First-principles data

Task: estimate the HSE06 result for the (110) surface plane of IrV₃ (Fm3̄m) (6.3 Å thick film).
Answer: calculated VBM–CBM gap 0.00 eV
In the lab, bulk IrV3 (A15, Pm-3n) shows a band gap of 0 eV (a metal, no gap).

Task: estimate the GAM result for a neutral vacant Ba site in Ba₂Ga₃Sn₅ (P4̄m2) (30-atom host supercell, chemical potentials taken from the elemental phases) (remark: doubtful: it includes the strain energy of another functional's geometry).
Answer: E_form 1.29 eV

Task: estimate the HISS result for Cu-site Fe in AuCu₄Gd (F4̄3m) (1-in-16 replacement).
Answer: electronic DOS in a window of about ±0.4 eV centered on the Fermi energy 0.337 states/eV per atom, DOS spin polarization near EF -13.53 %, net magnetic moment of the simulation cell (spin only) 32.15 μ_B and maximum local spin moment 7.116 μ_B

Q: What does LDA give for a neutral Au interstitial in AuNaPbSe₂ (P1̄) (30-atom host supercell, chemical potentials taken from the elemental phases) (remark: doubtful: it includes the strain energy of another functional's geometry)?
A: The E_form is 1.05 eV.

Q: What does PBEsol give for P-site As (next to 4 Nb, 4 P and 1 Ta) in NbP₂Si₂Ta (P4mm) (1-in-16 replacement)?
A: The electronic DOS in a window of about ±0.4 eV centered on the Fermi energy is 0.229 states/eV per atom.

Task: estimate the r2SCAN+rVV10 result for Al₃FeLa₃Si₂ (P31m).
Answer: electronic DOS in a window of about ±0.4 eV centered on the Fermi energy 0.520 states/eV per atom

Task: estimate the HSE06 result for the (112̄0) surface plane of S₃SrY₂ (P3̄m1) (7.9 Å thick film).
Answer: electronic DOS in a window of about ±0.2 eV centered on the Fermi energy 0.392 states/eV per atom

Task: estimate the PBEsol result for a slab model of the (0001) surface of BaSn₃ (≈8 Å thick, Sn → Ga substitution at the outermost Sn sites).
Answer: workfunction 2.53 eV

Task: estimate the r2SCAN result for a neutral C interstitial in As₂HfMn (P3̄m1) (32-atom simulation cell) (remark: doubtful).
Answer: net magnetic moment of the simulation cell (spin only) 32.54 μ_B

Q: What does r2SCAN give for Zn substituting for Ga in Ti2GaN (P63/mmc) (1 in 8)?
A: The electronic DOS in a window of about ±0.4 eV centered on the Fermi energy is 0.412 states/eV per atom.

Task: estimate the PET-OMat-S (machine-learned potential) result for B substituting for C in Ti2TlC (P63/mmc) (1 in 8).
Answer: ΔE_sub 1.08 eV

Q: What does PBEsol give for a neutral vacant Cu site in AuCu₂Hf₃Zn₃ (P31m) (27-atom host supercell, chemical potentials taken from the elemental phases)?
A: The E_form is 1.88 eV.

Q: What does MACE-MPA-0 (machine-learned potential) give for neutral antisite Zn on the Hf sublattice (18-fold site) in Cu₂Hf₃Zn₉ (C2/m) (28-atom host supercell, chemical potentials taken from the elemental phases)?
A: The E_form is 0.77 eV.

Q: What does PBEsol give for neutral antisite Ba on the Pr sublattice in Ba₂O₆PrSb (R3̄) (40-atom simulation cell)?
A: The calculated largest gap near EF is 2.064 eV and the calculated occupied-unoccupied gap is 0.000 eV.

Task: estimate the SCAN0 result for Ca-site Fe in CaO₅V₂ (Pmmn) (1-in-4 replacement) (remark: not the ground state).
Answer: calculated largest gap near EF 3.846 eV, calculated occupied-unoccupied gap 3.846 eV, net magnetic moment of the simulation cell (spin only) 12 μ_B and maximum local spin moment 3.734 μ_B

Task: estimate the optB86b-vdW+U result for Bi-site Er in zircon-type BiO₄V (1-in-6 replacement).
Answer: net magnetic moment of the simulation cell (spin only) 3.001 μ_B and maximum local spin moment 2.959 μ_B

Q: What does MACE-MPA-0 (machine-learned potential) give for GaInS₂ (I4/mcm)?
A: The volume is 25.1 Å³/atom.

Q: What does MS0 give for Pt-site Pb (next to 11 Fe and 1 Mn) in Fe₈MnPt₃ (P2/m) (1-in-6 replacement) (remark: not the ground state; doubtful: it includes the strain energy of another functional's geometry)?
A: The ΔE_sub is 1.99 eV.

Q: What does HSE06 give for the (110) surface of Fr2NaFeCl6 (Fm-3m) (14.6 Å film)?
A: The EA is 4.69 eV.

Task: estimate the HISS result for the (010) surface plane of Ga₅Rh₆Sc (Cmmm) (12.8 Å thick film) (remark: doubtful: it includes the strain energy of another functional's geometry).
Answer: surface energy 1.69 J/m2

Q: What does HSE06 give for the (101) surface plane of CaGa₅Sc₄ (P4/mmm) (9.9 Å thick film) (remark: doubtful: it includes the strain energy of another functional's geometry)?
A: The surface energy is 1.30 J/m2.

Q: What does PBEsol give for GaPd₃Sr (P4/nmm)?
A: The formation energy per atom is -0.58 eV/atom.

Q: What does r2SCAN give for the (100) surface plane of CoO₆Sr₂W (I4/m) (5.5 Å thick film) (remark: not the ground state)?
A: The EA is 3.54 eV.

Task: estimate the LDA result for the (100) surface plane of AlTi₃ (I4/mmm) (5.9 Å thick film).
Answer: calculated VBM–CBM gap 0.00 eV
In experiments on bulk AlTi3 (P63/mmc), the band gap is 0 eV (metallic, no gap).

Q: What does PBEsol+DMFT give for the (110) surface plane of CoFe₂MnNi₂ (P4/mmm) (3.4 Å thick film)?
A: The maximum long-time d-shell magnetic moment in the paramagnetic phase is 3.856 μ_B and the max. d-shell μ_inst is 3.943 μ_B.

Q: What does r2SCAN+rVV10 give for Cu-site Pb in CuInTe₂ (I4̄2d) (1-in-8 replacement) (remark: doubtful)?
A: The ΔE_sub is 1.20 eV.

Task: estimate the PBEsol result for K6H4ClF (C2/m).
Answer: average electron effective mass 0.54 m_e

Q: What does r2SCAN give for Al₂CuPd (P4/mmm)?
A: The lattice parameter a is 4.249 Å and the lattice parameter c is 3.015 Å.

Q: What does r2SCAN give for C₆Ta₃WZr₂ (P3̄m1)?
A: The lattice parameter a is 3.200 Å and the lattice parameter c is 15.67 Å.

Q: What does r2SCAN+rVV10 give for the (110) surface plane of CoGeSn (F4̄3m) (6.2 Å thick film)?
A: The workfunction is 4.69 eV.

Q: What does SevenNet-0 (machine-learned potential) give for AgAu₅ (P6̄2m)?
A: The formation energy per atom is -0.03 eV/atom.

Task: estimate the N12 result for the (110) surface plane of Fe₂MnNi₂Pt (P4mm) (5.6 Å thick film) (remark: not the ground state).
Answer: electronic DOS in a window of about ±0.2 eV centered on the Fermi energy 0.964 states/eV per atom and maximum local spin moment 3.824 μ_B